Simulation summary

| Crystal | Case | Method | Remark | E$_{onset}$ (O K-edge, σ = 0.25 Mb) [eV] | Centroid energy of the O K-edge absorption spectrum between 528 and 548 eV [eV] | Photon energy hν of the single maximum in the O K-edge photoabsorption cross-section [eV] |
|---|---|---|---|---|---|---|
| reduced-density amorphous InGaZnO$_4$ (ρ = 4.75 g cm⁻³) | O atom (of a hydroxyl; neighbours Ga at 1.87 Å (which has 4 O), Ga at 1.90 Å (4 O); H at 1.000 Å; 1.0 Å from the defect) at interstitial H (charge +1; as a hydroxyl; nearest metals Ga at 2.5 Å, Ga at 2.5 Å, Zn at 2.6 Å, In at 2.9 Å and In at 3.2 Å), 1 eV smearing, energy calibration from the experimental ZnO peak position | r2SCAN with a full core hole | such values missed their lab check; a learned potential made the glass; the structure isn't a minimum in HSE06 | 534.17 | 539.72 | 539.0 |